DFT results

compound, space group, case, method, N(E) within ~0.4 eV of EF [states/eV per atom]
Cu2HgGeSe2Te2, C2, "Au substituting for Hg, 1 in 4", HSE, 0.232